Calculated properties

Task: estimate the r²SCAN+rVV10 result for rhombohedral MgB9N (0001) with a L12 CuAu3 (111) overlayer.
Answer: minimum atom–atom distance between film and substrate 2.28 angstrom and interface dipole (ID) 0.80 eV

Q: What does r²SCAN+rVV10 give for tetragonal PtS (101) with a δ-Ni2Si (100) overlayer?
A: The minimum atom–atom distance between film and substrate is 2.19 angstrom and the interface dipole (ID) is -0.43 eV.